ordered In0.2Al0.8P [No. 8], Si on the In site, sublattice concentration 1/5 / r2SCAN+SOC (remark: doubtful: it includes the strain energy of another functional's geometry) / substitution energy 1.37 eV
Cr2Al [No. 164], (10-10) surface plane, t_film = 7.0 Å / r2SCAN meta-GGA / distance between the film's outermost nuclei 5.296 Å
MgGa5 [No. 12], (100) surface plane, t_film = 9.1 Å / r2SCAN meta-GGA (remark: doubtful) / density of states within about 0.2 eV of the Fermi level 0.284 states/eV per atom
Ba2LiAg3In2Ge2 [No. 25] / PET-OMat-S (machine-learned potential) / shear modulus (Hill average) 13.11 GPa / Young's modulus (Hill average) 35.71 GPa / highest zone-centre vibration of the computed cell 310.0 cm⁻¹ / energy of mixing from Ba2LiAg3In4 and Ba2LiAg3Ge4 in the P-4m2 structure 7.854 meV/atom / Poisson's ratio (Hill average) 0.361 / longitudinal speed of sound in a polycrystal 3.093 km/s
U2PdS4 [No. 43], Pt on the Pd site, sublattice concentration 1/4 / DFT (PBEsol) / net spin moment of the cell 16 μB / largest spin moment on one atom 1.747 μB
In3GaSe3S, two-dimensional crystal / HSE06 hybrid DFT / calculated widest gap near the Fermi level 2.378 eV / calculated gap between filled and empty levels 2.378 eV
BaRhPdSb2 [P4/nmm], (100) surface, 7.0 Å film / DFT (PBEsol) / work function 3.69 eV
Nb2CrFe3 [No. 194], (10-10) surface plane, t_film = 8.3 Å / PBEsol+DMFT / calculated band gap 0.00 eV
Ge5Si7 [P2], neutral Si vacancy (site 3 of 5), 48-atom cell / HSE06 hybrid DFT / calculated gap between filled and empty levels 0.000 eV
ordered Hg0.6Zn0.4Te [No. 44], (010) surface plane, t_film = 11.2 Å / DFT (PBEsol) / electron affinity 4.13 eV
Pd6CuZn2 [No. 69], (100) surface plane, t_film = 8.0 Å / DFT (PBEsol) (remark: doubtful) / density of states within about 0.2 eV of the Fermi level 0.718 states/eV per atom
FePd3 [I4/mmm], (100) surface, 5.8 Å film / r2SCAN meta-GGA / work function 4.62 eV
ordered InP0.75As0.25 [No. 156], (11-20) surface plane, t_film = 10.5 Å / HISS / ionization energy 5.85 eV
PtNi2 [No. 63], (010) surface plane, t_film = 11.0 Å / HSE06 hybrid DFT / calculated band gap 0.00 eV
ordered In0.75Al0.25N [No. 156], Sn on the In site (site 1 of 6), sublattice concentration 1/18 / HSE06 hybrid DFT / calculated widest gap near the Fermi level 0.709 eV / calculated gap between filled and empty levels 0.000 eV
Ti3Te4 [C2/m], (110) surface, 3.6 Å film / r2SCAN+SOC / work function 4.35 eV
Sc3HfSn2C2 [No. 156], (11-20) surface plane, t_film = 6.7 Å / optB88-vdW / density of states within about 0.2 eV of the Fermi level 0.488 states/eV per atom
BaLaTe2 [No. 166], (11-20) surface plane, t_film = 4.6 Å / HSE06 hybrid DFT (remark: doubtful: it includes the strain energy of another functional's geometry) / surface energy 0.56 J/m²
Au3Cu [No. 221] / WC / density of states within about 0.4 eV of the Fermi level 0.243 states/eV per atom
hafnium(IV) oxide (HfO2) [No. 137], (100) surface plane, t_film = 8.9 Å / DFT (PBEsol) / electron affinity 1.86 eV; vs expt.: HfO2 (phase not stated): electron affinity 2.7 eV
CaAu3Sn3 [No. 11] / HSE03 / calculated band gap 0.00 eV
TiPtAu [No. 129], (001) surface plane, t_film = 8.5 Å / AM05 / density of states within about 0.2 eV of the Fermi level 0.986 states/eV per atom
B2 PdCu [Pm-3m], Hf substituting for Cu, 12.5% Hf / r2SCAN meta-GGA / lattice constant a 3.019 Å / mean distance from the doped site to its 8 nearest neighbours 2.657 Å / change in volume per atom 3.630 %
Hf3Ta4C7 [No. 2], W on the Hf site (site 2 of 2), sublattice concentration 1/6 / PET-OMat-S (machine-learned potential) / substitution energy 2.62 eV